First-principles data

Task: estimate the PET-MAD-S 1.6 (machine-learned potential) result for substitutional gallium on the indium site in InZn3Ca2 [Cm] (1 in every 4 substituted).
Answer: ΔE_sub -0.1 eV